DFT (PBEsol) run on Al self-diffusion along the coincidence interface of Al(111) with N-terminated TiN(111), matched at 13:12 surface cells, rotated by 16.1°, TiN strained by -1.7% and -1.7% (remark: the same calculation in r2SCAN missed its lab check; an idealized interface; the clean interface may be only metastable) finished: energy of formation of an Al vacancy = 0.56 eV, aluminum self-interstitial formation energy = 1.66 eV